Task: estimate the rev-vdW-DF2 result for the reaction Rh(hfac)(CO)2* → Rh(CO)2* + hfac* on Rh(111) precovered with 7.6 H per nm² (1.57 nm² cell, hfac: hexafluoroacetylacetonate) (remark: this method missed its lab check on clean surfaces' barriers; the barrier may be too high, as the path starts above the reactants' lowest state).
Answer: activation barrier from the adsorbed reactant 0.90 eV, energy of the transition state relative to the gas-phase reactant -2.16 eV and energy of the transition state less that on the clean surface, both relative to the gas 0.35 eV

Task: estimate the optB88-vdW//rev-vdW-DF2 result for IrCl(CO)<sub>3</sub>* dissociation into IrCl(CO)<sub>2</sub>* and CO* on Ir(111) with 5.8 preadsorbed NH per nm² (simulation cell of 1.03 nm² in the surface plane) (remark: the same calculation in rev-vdW-DF2 missed its lab check on clean surfaces' barriers; a bond is so stretched that an adsorbate may be little more than its pieces; the layer rearranges into a higher form than its reference, and a lower one may exist).
Answer: activation barrier from the adsorbed reactant 0.36 eV

Task: estimate the RPBE//rev-vdW-DF2 result for the step CH<sub>3</sub>OH* → CH<sub>3</sub>* + OH* on the (110) surface of molybdenum precovered with 1.7 PhEt per nm² (1.75 nm² cell, PhEt: ethylbenzene) (remark: the search may have missed a lower arrangement of the layer; the reactant is unbound in this method, so this means little).
Answer: activation barrier from the adsorbed reactant 1.07 eV

Q: What does r2SCAN+rVV10//rev-vdW-DF2 give for the conversion of adsorbed Ru(acac)2(CO)<sub>2</sub> into adsorbed Ru(CH<sub>3</sub>C(O)CHC(CH<sub>2</sub>)O)(acac)(CO)<sub>2</sub> plus adsorbed H on Ru(0001) covered beforehand with 5.0 O per nm² (1.59 nm² cell, acac: acetylacetonate) (remark: the same calculation in rev-vdW-DF2 missed its lab check on clean surfaces' barriers)?
A: The activation barrier from the adsorbed reactant is 0.05 eV and the energy of the transition state less that on the clean surface, both relative to the gas is 0.40 eV.

Q: What does r2SCAN+rVV10//rev-vdW-DF2 give for the decomposition of chemisorbed or physisorbed RuHF4 to surface-bound RuF4 and H on Al/Ru-terminated RuAl(110) (remark: the same calculation in rev-vdW-DF2 missed its lab check; the slab's lower magnetic state isn't used)?
A: The activation barrier from the adsorbed reactant is 0.14 eV.

Q: What does r2SCAN+rVV10//rev-vdW-DF2 give for the reaction SiCl<sub>2</sub>N(C(CH<sub>3</sub>)(NCH(CH<sub>3</sub>)<sub>2</sub>))(CH(CH<sub>3</sub>)<sub>2</sub>)* → iPr-amd* + SiCl<sub>2</sub>* on Ni/Si-terminated NiSi(010) (axes b < a < c) (iPr-amd: N,N'-diisopropylacetamidinate) (remark: the same calculation in rev-vdW-DF2 missed its lab check; the surface itself rearranges)?
A: The activation barrier from the adsorbed reactant is 0.64 eV.

Task: estimate the optB88-vdW//rev-vdW-DF2 result for Al(C<sub>2</sub>H<sub>5</sub>)F* → Al(C<sub>2</sub>H<sub>5</sub>)* + F* on the Al-terminated NiAl(100) surface (remark: the same calculation in rev-vdW-DF2 missed its lab check).
Answer: activation barrier from the adsorbed reactant 0.35 eV